First-principles data

Task: estimate the HSE06 hybrid DFT result for NaYTiNbO6F in No. 91.
Answer: magnetic moment 0.00 μB per atom

Task: estimate the HSE06 hybrid DFT result for Ni3MnO6 in No. 146.
Answer: largest local moment 2.55 μ_B, saturation magnetization 0.13 T and lowest energy among non-FM spin configurations, referenced to FM -49 meV per magnetic atom

Q: What does r2SCAN+rVV10 give for scheelite-type KTcO4?
A: The self-trapped hole (STH) binding energy is 0.64 eV and the single-particle level of the hole polaron measured from the VBM is 1.92 eV.

Task: estimate the HSE06 hybrid DFT result for WSi2N4 in No. 187.
Answer: calculated band gap E_g 2.57 eV

Task: estimate the r2SCAN+rVV10 result for In23MoSe30S6 in No. 8.
Answer: average volume per atom 25.8 Å³/atom

Q: What does r2SCAN meta-GGA give for Zn4GaAlAs2Se4 in P2?
A: The formation energy is -0.71 eV atom⁻¹.

Q: What does r2SCAN+rVV10 give for a (102) slab of La10C2O3N5 in No. 12?
A: The work function is 1.73 eV.

Q: What does r2SCAN meta-GGA give for a (121) slab of orthorhombic LaLuO3?
A: The surface formation energy is 1.20 J m⁻².

Task: estimate the r2SCAN meta-GGA result for the (001) surface of Ni2Pd4Pt3 in I4mm.
Answer: surface formation energy 1.68 J m⁻²

Task: estimate the r2SCAN meta-GGA result for Fe8Co2Ge in No. 12.
Answer: largest local moment 2.86 μ_B, saturation magnetization 2.24 T, magnitude of the spin polarization at the Fermi level 34 % and lowest energy among non-FM spin configurations, referenced to FM 62 meV per magnetic atom

Task: estimate the r2SCAN meta-GGA result for a (110) slab of Zn4In in No. 63.
Answer: work function 4.07 eV

Q: What does r2SCAN meta-GGA give for Zr3SnO8 in P-4m2?
A: The formation energy is -3.21 eV atom⁻¹.